[HSE06-D3(BJ)//r2SCAN+rVV10] OH-terminated amorphous HfO2 (6.7 OH nm⁻²), reaction C6H11O* + H2 → C6H12O + H* at a full inhibitor layer of 3-hexyne (bound by hexyne + H* → C6H11*; 2.5 per nm²), 1.19 nm² cell (remark: r2SCAN+rVV10 missed its lab check on layers' densities and losses; one patch of a glass that a learned potential made; the reference surface relaxed to a lower form): E(adsorbed products) − E(separated reactants) = 1.01 eV, overall energy change of reaction from isolated reactants to isolated products = 2.26 eV, by-product desorption energy = 1.25 eV
[r2SCAN+rVV10] hydrogenated amorphous silicon nitride (SiN:H) with 20% H (modelled as Si44N62H26), reaction Si-H + CH3OH → Si-OCH3 + H2 of one molecule with one Si-H bond, at one 1.47 Å bond picked as typical, with the attacked Si bonded to H at 1.47, N at 1.69, N at 1.70 and N at 1.71 Å, and the leaving H to 1 Si (remark: this method missed its lab check on reaction energies; the glass is a bond-switching model): final-state energy relative to the free reactant molecule and pristine glass (by-product in the gas phase, negative if exoergic) = -0.50 eV
[PBEsol (partly with r2SCAN force constants) + T-matrix and Boltzmann transport] cubic InP (#216), gallium-for-indium substitution (Ga_In), neutral, 1e20 defects/cm³ (remark: the same calculation in r2SCAN missed its lab check): κ_lat at 300 K with the defects modeled as pure mass disorder = 37.9 W/(m K), lattice thermal conductivity κ_L at 300 K including only the force-constant perturbation of the defect = 40.3 W/(m K)
[r2SCAN + SOC] RhNb (#10) (remark: not checked against measurements; the phonons aren't converged; the lattice has imaginary phonons at 295 K in one or more functionals): ρ_xx λ along a in the constant-mean-free-path approximation = 6.82 ×10⁻¹⁶ Ω m², ρ·λ figure of merit along b (yy, constant mean free path) = 6.57 ×10⁻¹⁶ Ω m², product of resistivity and mean free path (ρλ)_zz at constant λ = 12.3 ×10⁻¹⁶ Ω m², (ρλ)_xz, constant mean free path = -0.228 ×10⁻¹⁶ Ω m², orientation-averaged ρ₀λ figure of merit in the constant-mean-free-path approximation = 7.89 ×10⁻¹⁶ Ω m²
[r2SCAN] GaAs (#216), in tension along [210], other stresses relaxed (remark: on a coarse k-mesh that may miss the band edges): band gap at the r2SCAN maximum stress = 0.00 eV
[PBE0-D3(BJ)] gaseous MoBr3: energy of the broken-symmetry doublet relative to the quartet = 64.5 kJ/mol
[scalar-relativistic r2SCAN] an isolated pair of neutral H and Rh atoms, lowest electronic state found, spin-unrestricted: S² expectation value at an internuclear distance of 1.2 Å = 2.00, S² expectation value at an internuclear distance of 1.3 Å = 2.00
[r2SCAN + T-matrix and Boltzmann transport] alpha-Al2O3 (R-3c), interstitial Mg, charge +2, no free-carrier scattering, 1e20 defects/cm³, averaged over directions (remark: this method missed its lab check on dopants that give free carriers; the defect's scattering is probably a little low): κ_L reduction at 300 K = 18 %, Δ(1/κ) at 300 K = 5.6 m K/kW
[HISS] beta-Si3N4 (P63/m), vacancy of N, on the N site with 3 Si neighbours at a mean 1.74 Å, net spin 1 μB at charge -2 and 0 μB at charge -3 (remark: this method missed its lab check): (2-/3-) charge transition level above the VBM = 6.09 eV, (2-/3-) charge transition level below the CBM = 0.54 eV
[r2SCAN-D4/SMD//B3LYP-D4 with no outer waters] the aqueous conversion of [Ni(C5H10NO2S)(H2O)3]⁺ (octahedral, triplet, ligand bound by 1 amine N, 1 carboxyl O and 1 thioether S) to [Ni(C5H10NO2S)(H2O)2]⁺ (square pyramidal, triplet, ligand bound by 1 amine N, 1 carboxyl O and 1 thioether S), balanced by liquid water; ligand, in any protonation state: L-methioninate (remark: not checked against measurements): standard ΔG at 25 °C = 21.8 kJ/mol
[rev-vdW-DF2] Pt–CH2CHCH bond cleavage in adsorbed Pt(CH2CHCH) to give adsorbed fragments on Si-terminated PtSi(011) (lattice constants b < a < c): r(Pt···C) of the scissile bond in the transition structure = 2.88 Å, rigid-slab imaginary frequency at the first-order saddle point, given as a positive number = 63 cm⁻¹, net atomic Bader charges summed over the adsorbate in the transition state = -1.90 e, ZPE correction to the forward barrier = -0.01 eV
[LAK on r2SCAN geometries] a-In–Ga–Zn–O with cation ratio In:Ga:Zn = 2:1:3, O atom (bonded to 2 In and 1 Zn; to 2 In and 2 Zn without the defect; 1.34 Å from the defect) at interstitial H (charge -1; as a hydroxyl; nearest metals Zn at 2.3 Å, Zn at 2.4 Å, Zn at 2.5 Å, In at 2.5 Å and Zn at 2.7 Å) (remark: such values missed their lab check; a learned potential made the glass; it may ionize in a larger cell; metals trap two of the electrons, and in HSE06 such forms are almost never as stable as charge +1; includes a lasting rearrangement of the glass): oxygen-17 quadrupolar coupling C_Q = 3.33 MHz